With harmonic transition-state theory on optB88-vdW//rev-vdW-DF2, we obtain for the decomposition of adsorbed SiClN(C(CH3)(NCH3))(CH3) to adsorbed SiN(C(CH3)(NCH3))(CH3) and an adsorbed chlorine atom on the silicon-terminated (111) surface of CoSi2 (remark: the same calculation in rev-vdW-DF2 missed its lab check on barriers) a log10(k_1/s⁻¹), forward step, T = 200 °C of -1.1, a log10(k_1/s⁻¹), forward step, T = 300 °C of 1.4, a log10(k_1/s⁻¹), forward step, T = 400 °C of 3.1 and a log10(k_rev/s⁻¹) at 300 °C, per site at unit coverages of 2.8.
Calculations on the removal of one surface atom as HfCl4(g) on amorphous HfO2 surface with a starting OH density of 6.7 nm⁻², of which 3.3 nm⁻² has been replaced by chlorine (surface unit cell of 1.20 nm²) with HSE06//r2SCAN+rVV10 (remark: not checked against measurements; a rebuilt layer, which a real surface needn't reach; an upper bound; one patch of a glass that a learned potential made) yield an energy cost of removal at the easiest site found, with any ligands abstracted from the surface of 6.39 eV.
With r2SCAN+rVV10 on rescaled rev-vdW-DF2 geometries, we obtain for subsurface interstitial N under the Mo(110) surface (the most weakly bound atom of an adsorbed layer of 5.3 N atoms/nm² (3 per cell), with the others left on the surface, most stable site up to 2.15 Å deep) (remark: the same calculation in rev-vdW-DF2 missed its lab check on pure metals) an energy relative to adsorbed N of 1.45 eV.
Calculations on the bond scission of adsorbed RuH2(PF3)4 that gives RuH2(PF3)3* and PF3* on the Al-terminated (100) surface of RuAl with r2SCAN+rVV10//rev-vdW-DF2 (remark: this method puts whole depositions too far uphill; an adsorbate has partly split) yield a reaction energy relative to isolated adsorbed species, without coadsorbate interactions of -1.76 eV.
With DD-RSH-CAM, we obtain for Re on Si's site in alpha-quartz SiO2 (space group P3221) an E_ZPL (hole capture, initial charge 0) of 5.76 eV, a relaxation energy E_rel (hole capture, initial charge 0) of 1.51 eV, an average phonon energy ⟨ħω⟩ for hole trapping at a defect of charge 0 of 89 meV, a lower limit on the Huang–Rhys factor for hole capture by a center of charge 0 of 16.9, a classical energy barrier for hole capture by multiphonon emission at charge 0 of 2.97 eV and a luminescence band maximum for radiative capture of a hole by the defect with charge 0 of 4.24 eV.
With optB88-vdW//rev-vdW-DF2, we obtain for Al(CH3CH(CH2)CH3)(Me-amd) adsorbed on Al/Rh-terminated RhAl(110) (Me-amd: N,N'-dimethylacetamidinate) (remark: the same calculation in rev-vdW-DF2 missed its lab check) a formation energy relative to Al(s), CH4(g), NH3(g) and H2(g) of 3.38 eV.
Calculations on the gas-phase reaction InEt2(hmds) + NH3 → InEt(NH2)(hmds) + C2H6 (hmds: bis(trimethylsilyl)amido) with PBE0-D3(BJ) yield an absolute value of the TS imaginary frequency of 1540 1/cm, a breaking N-H bond length in the transition state of 1.318 Å, a breaking In-C bond length in the transition state of 2.478 Å, a forming C-H bond length in the transition state of 1.428 Å and a forming In-N bond length in the transition state of 2.204 Å.
With HSE06 ΔSCF on r2SCAN+rVV10 geometries, we obtain for an S atom (in F2S; bonded to 2 F, and to 2 Si of the surface) of reacted SF4 (split into F2S (on Si) and 2 × F (on Si)) on Si(100)-(2×1), with one H on each dimer atom (coverage 0.85 per nm²) (remark: its lab check passed, but had no case like this; other products may be lower; less sure, as electrons probably drifted into a level that the hole pulls down) an E_B(S 2p3/2) (adsorbate-free surface E_vac = 0, calibrated to one experimental line) of 169.20 eV.
Calculations on the gas-phase conversion of WO2Cl2 to WO2ClI via protonolysis by HI with release of HCl with ωB97M-V//ωB97X-D3(BJ) (remark: this method missed its lab check on transition metals' reaction enthalpies) yield an enthalpy of reaction at 298 K of 7.0 kJ/mol, a reaction Gibbs energy Δ_rG at 100 °C and 1 bar of 5.6 kJ/mol, a reaction Gibbs energy Δ_rG at 200 °C and 1 bar of 5.3 kJ/mol, a reaction Gibbs energy Δ_rG at 300 °C and 1 bar of 5.1 kJ/mol and a reaction Gibbs energy Δ_rG at 400 °C and 1 bar of 4.9 kJ/mol.
With PBE0-D3(BJ)//ωB97X-D3(BJ), we obtain for the gas-phase dissociative ionization e⁻ + AlH2(SMe) → AlH2⁺ + SMe + 2 e⁻ (remark: not checked against measurements) a thermochemical threshold at 0 K of 10.97 eV.
Calculations on the gas-phase reaction InCl2Br → InClBr + Cl with a collision-limit estimate on PBE0-D3(BJ) (remark: not checked against measurements) yield an upper-limit estimate of log10(k_∞ / s⁻¹) at T = 200 °C of -21.5, an upper-limit estimate of log10(k_∞ / s⁻¹) at T = 300 °C of -14.8 and an upper-limit estimate of log10(k_∞ / s⁻¹) at T = 400 °C of -10.0.
Calculations on Co(0001) under 3% of biaxial tension with RPBE yield a d-band centroid of outermost-layer Co measured from the Fermi level of -1.32 eV.